We ran RPBE//r2SCAN+rVV10 on the reaction Si2H6(g) → Si2H5* + H* (dissociative adsorption) at the two atoms of one dimer (bare Si and bare Si) on otherwise Br-covered Si(001)-2×1 (2.36 nm² cell) (remark: r2SCAN+rVV10 missed its lab check on barriers) and found that its barrier height referenced to the adsorbed state is 0.20 eV, its ETS relative to separated reactants is 0.44 eV, its reverse activation barrier Ea(rev) is 1.86 eV and its overall energy barrier (largest rise from any state to a later one) is 0.44 eV.